[DD-PBE0 on HSE06 geometries] gallium nitride (GaN), substitutional Fe on the Ga site next to a N vacancy, charge +2, spin 2, about Cs symmetry, nucleus: Ga with 4 N at 1.92 to 1.95 Å, 3.24 Å from the atom with the most spin (remark: the isotropic part lacks core polarization): Fermi contact term for ⁶⁹Ga = 15.9 MHz, b(⁶⁹Ga) (axial hf term, A∥ = a + 2b) = 1.35 MHz
[PBEsol on HSE06 geometries] InGaZnO4 (P2/m), Se on O's site, Ga and Zn ordered in rows, charge +1, spin 1/2, on the O site with 2 Ga and 2 Zn at a mean 2.03 Å, about Cs symmetry, nucleus: Ga with 3 O at 1.81 to 1.88 Å and 1 Se at 2.33 Å, 2.33 Å from the atom with the most spin, mean of 2 alike (remark: this charge is never the stable one; the isotropic part lacks core polarization): Fermi contact term for ⁶⁹Ga = -32.0 MHz, b(⁶⁹Ga) (axial hf term, A∥ = a + 2b) = -0.74 MHz
[DD-PBE0 on HSE06 geometries] monoclinic gallium(III) oxide, substitutional Al on the Ga site next to a native O interstitial, charge +1, spin 1/2, on the Ga site with 6 O at a mean 2.00 Å, about C1 symmetry, nucleus: Ga with 6 O at 1.91 to 2.09 Å, 2.91 Å from the atom with the most spin (remark: the isotropic part lacks core polarization): Fermi contact term for ⁶⁹Ga = -19.5 MHz, b(⁶⁹Ga) (axial hf term, A∥ = a + 2b) = -0.12 MHz
[DD-PBE0 on HSE06 geometries] silicon (Si), substitutional Al impurity next to a substitutional Ga impurity, charge -1, spin 1/2, about C3v symmetry, nucleus: Ga with 3 Si at 2.37 Å and 1 Al at 2.60 Å, part of the defect and with the most spin (remark: the isotropic part lacks core polarization): Fermi contact term for ⁶⁹Ga = 3.50 MHz, b(⁶⁹Ga) (axial hf term, A∥ = a + 2b) = 79.7 MHz
[DD-PBE0 on HSE06 geometries] gallium arsenide (GaAs), As vacancy, charge 0, spin 1/2, about Cs symmetry, nucleus: Ga with 4 As at 2.45 to 2.46 Å, 4.14 Å from the atom with the most spin, mean of 2 alike (remark: this charge is never the stable one; the isotropic part lacks core polarization): Fermi contact term for ⁶⁹Ga = 146 MHz, b(⁶⁹Ga) (axial hf term, A∥ = a + 2b) = 5.85 MHz